Computed values

Within r2SCAN + spin-orbit coupling, free carriers (electrons) in LaPtSbO₆ (P312) is found to have a Seebeck coefficient (1e+18 cm⁻³ doping, 300 K) of -664 μV/K, a Seebeck coefficient (1e+19 cm⁻³ doping, 300 K) of -467 μV/K, a Seebeck coefficient (1e+20 cm⁻³ doping, 300 K) of -280 μV/K and a Seebeck coefficient (1e+21 cm⁻³ doping, 300 K) of -136 μV/K.